First-principles data

Within optB88-vdW//r2SCAN+rVV10, the reaction Ru(dmbd)(CO)3 → Ru(dmbd)(CO)2* + CO (Ru(dmbd)(CO)3 = tricarbonyl(2,3-dimethylbutadiene)ruthenium) on chlorinated (-111) face of monoclinic-phase HfO$_2$ with 2.3 singly coordinated and 6.9 bridging Cl ligands per nm² (1.31 nm² of surface per supercell) (remark: r2SCAN+rVV10 missed its lab check on barriers; includes the strain of a crowded layer) is found to have a barrier height measured from the adsorbed state of 1.62 eV and an apparent barrier (transition state vs. separated reactants) of 0.87 eV.